DFT results

| crystal | symmetry | case | theory | remark | result |
|---|---|---|---|---|---|
| triclinic Ge4Se3S | P-1 | Cr interstitial, an ordered alloy | r²SCAN+rVV10 | a lower state may be missing | local magnetic moment on the Cr atom in charge state +1, within its PAW sphere 3.21 μB; local magnetic moment on the Cr atom in charge state 0, within its PAW sphere 3.10 μB |
| 180°-twisted (antiparallel) ZrSe2 bilayer whose stacking slides from AbC AcB to AbC BaC | - | under a vertical pressure of 4 GPa, sites lettered from the bottom, anions in capitals | rev-vdW-DF2 | not checked against measurements; sensitive to the choice of valence shells | FK-model line energy of a shear stacking boundary 1.029 eV/nm; tensile domain wall energy (Frenkel-Kontorova model) 1.615 eV/nm; Frenkel–Kontorova width of a tensile-type domain wall 4.08 nm |
| gas-phase dissociative ionization e⁻ + BMe2(NMe3) → BMe2 + NMe3⁺ + 2 e⁻ | - | - | B2GP-PLYP-D3(BJ)//ωB97X-D3(BJ) | not checked against measurements | thermochemical threshold at 0 K 8.70 eV |
| hydroxylated h-La2O3(0001) (10.0 OH nm⁻²) | - | band of the bend of OH bonded to three La (the 3rd highest in wavenumber of 6 such; one mode per cell), 1.2 nm² cell | PBEsol | not checked against measurements; one of several forms of this termination; rough, from few k-points | in-plane infrared intensity Ix + Iy per cell 110 km/mol |
| (101) surface of α-cristobalite SiO2 with an areal chlorine density of 4.9 nm⁻² | - | aniline adsorbed, 1.63 nm² cell | transition-state theory on r²SCAN+rVV10 | not checked against measurements | decadic logarithm of the molecular desorption rate constant in s⁻¹ at 150 °C 12.6 |
| Ti3AlC(001)/m-HfO2(001)/Ti3AlC(001) stack | - | Al atom (bonded to 1 O at 1.83 Å and 8 Ti at 2.67 to 3.16 Å; bonded to the added O; 4.1 Å into the electrode from the electrode's outer plane) at interstitial O (4.1 Å into the electrode from the electrode's outer plane) in a stack | r²SCAN ΔSCF | atoms' shifts narrowly missed their lab check; one small model of the interface; the stack's own moments are left out; the frozen core made Al's shifts 12% off in test molecules | XPS binding-energy shift of Al 2p from the same atom's defect-free value 0.56 eV |
| orthorhombic PtScP | Pnma | r2SCAN structure, axes b < a < c | r²SCAN + Boltzmann transport with a constant mean free path | this method missed its lab check; its Fermi surface is small, so slight doping could change this greatly; the bands' parts of the mean Hall coefficient nearly cancel, so unequal scattering could change even its sign | weak-field ordinary Hall coefficient at 295 K with the magnetic field along the a axis 51.2 ×10⁻¹⁰ m³/C; ordinary Hall coefficient for B ∥ b and ωcτ ≪ 1 at 295 K (RH < 0 for electrons) 28.3 ×10⁻¹⁰ m³/C; weak-field ordinary Hall constant at 295 K for a c-axis field (positive if hole-like) -29.3 ×10⁻¹⁰ m³/C; low-field ordinary Hall constant at 295 K, averaged over field directions (positive if hole-like) 16.7 ×10⁻¹⁰ m³/C |
| cubic C (carbon) | Fd-3m | substitutional Ru, in its lowest form at each charge | r²SCAN | one charge would lose its carrier to a band | (0/−) charge transition level above the VBM 4.39 eV; pressure coefficient of the (0/-1) charge transition level with respect to the valence band edge 4 meV/GPa; d[EC − ε(0/-1)]/dP 1 meV/GPa |